Compound  Case  Theory  Nearest-neighbor Mn-F distance (charge state 0) [Å]  off-center displacement of Mn (charge state 0) [Å]
sellaite (MgF2)  magnesium-site manganese  r²SCAN  2.07  0.00